First-principles data

| Crystal | Method | Remark | Density of the dielectric [g/cc] | ε<sub>∞</sub> of the gate dielectric |
|---|---|---|---|---|
| amorphous SiO2 on GaP | r2SCAN | a learned potential made the glass; this method failed its lab check | 2.308 | 2.179 |
| amorphous HfMgO<sub>3</sub>/ML MoTe<sub>2</sub> insulator-semiconductor interface | r2SCAN | a learned potential made the glass; this method failed its lab check | 6.857 | 3.622 |
| amorphous GeO<sub>2</sub>/ML MoSe<sub>2</sub> insulator-semiconductor interface | r2SCAN | a learned potential made the glass; this method failed its lab check | 3.559 | 2.553 |
| amorphous La<sub>0.6</sub>Dy<sub>0.4</sub>O<sub>1.5</sub>/4H-SiC insulator-semiconductor interface | r2SCAN | a learned potential made the glass | 6.811 | 4.067 |
| amorphous Si<sub>0.9</sub>Ho<sub>0.1</sub>O<sub>1.95</sub>/Si insulator-semiconductor interface | r2SCAN | a learned potential made the glass; this method failed its lab check | 2.855 | 2.302 |
| amorphous La0.6Si0.4O1.46N0.16 on 4H-SiC | r2SCAN | a learned potential made the glass | 4.955 | 3.575 |
| amorphous Mg<sub>0.8</sub>Hf<sub>0.2</sub>O<sub>1.2</sub>/Si insulator-semiconductor interface | r2SCAN | a learned potential made the glass; this method failed its lab check | 4.739 | 3.189 |
| amorphous P<sub>0.7</sub>Ta<sub>0.3</sub>O<sub>2.5</sub>/GaN insulator-semiconductor interface | r2SCAN | a learned potential made the glass | 3.356 | 2.504 |
| amorphous BaTiO<sub>3</sub>/InP insulator-semiconductor interface | r2SCAN | a learned potential made the glass; this method failed its lab check | 4.274 | 3.422 |
| amorphous B<sub>0.8</sub>Ca<sub>0.2</sub>O<sub>1.4</sub>/4H-SiC insulator-semiconductor interface | r2SCAN | a learned potential made the glass | 1.898 | 2.154 |
| amorphous Hf<sub>0.7</sub>Ti<sub>0.3</sub>O<sub>2</sub>/Ge insulator-semiconductor interface | r2SCAN | a learned potential made the glass; this method failed its lab check | 7.440 | 4.368 |
| amorphous HfO<sub>2</sub>/InSb insulator-semiconductor interface | r2SCAN | a learned potential made the glass; this method failed its lab check | 8.912 | 4.128 |